surface reaction Ru(acac)3(ads) → Ru(acac)2(ads) + acac(ads) on Ru(0001) at an initial Si coverage of 12.6 nm⁻², 1.59 nm² cell, acac: acetylacetonate / RPBE//rev-vdW-DF2 (remark: the layer has a lower arrangement that the search missed; the search may have missed a lower arrangement of the layer; the path may rise further; only an estimate, as no saddle converged) / E_a,app (from the gas-phase reactant): 2.11 eV
*CH3OH → *CH3O + *H on PF3*-precovered Mo(110), 3.6 PF3* nm⁻², slab cell with a surface area of 1.12 nm² / RPBE//rev-vdW-DF2 (remark: any barrier to entering the layer is left out) / E_a,app (from the gas-phase reactant): -0.01 eV
loss of one H atom from adsorbed Ir(CH2CHCH2)3 to the Ir(211) surface, leaving Ir(CH2CHCH2)2(CH2CHCH)* and H*, at a hydrogen precoverage of 5.5 atoms per nm², slab cell with a surface area of 1.82 nm² / RPBE//rev-vdW-DF2 (remark: the barrier may be too high, as the path starts above the reactants' lowest state; any barrier to entering the layer is left out) / E_a,app (from the gas-phase reactant): -0.14 eV
reaction Rh(acac)(cod)* → Rh(cyclo[CH2CH2CHCHCH2CHCHCH])(acac)* + H* on Rh(111) precovered with 7.6 O per nm², 1.57 nm² cell, acac: acetylacetonate, cod: 1,5-cyclooctadiene / r2SCAN+rVV10//rev-vdW-DF2 (remark: the same calculation in rev-vdW-DF2 missed its lab check on clean surfaces' barriers; the layer has a lower arrangement that the search missed; the layer rearranges into a higher form than its reference, and a lower one may exist; the search may have missed a lower arrangement of the layer; the slab's lower magnetic state isn't used) / E_a,app (from the gas-phase reactant): -0.61 eV / TS energy shift, covered minus clean surface, gas-referenced: 2.05 eV